Calculated properties

| Crystal | Space group | System | experimental value | Method | Result |
|---|---|---|---|---|---|
| zinc-blende ZnO | - | +3.38% shear strain between [001] and [110] | unstrained ZnO (zinc blende, F-43m): band gap = 3.27 eV | PBEsol+D3(BJ) | calculated minimum direct energy gap 0.582 eV |
| RuZr₂HfN₄ | P6̄m2, #187 | - | - | PET-MAD-S 1.6 (machine-learned potential) | lowest zone-center optical phonon frequency (negative if imaginary) -285.8 cm-1 |
| Ag₃Pt | Pm3̄m, #221 | - | - | PBEsol | lowest zone-center optical phonon frequency (negative if imaginary) 117.6 cm-1 |
| ordered AgSbSe₁.₅S₁.₅ | Cm, #8 | - | - | HSE06 | calculated bandgap energy 0.00 eV |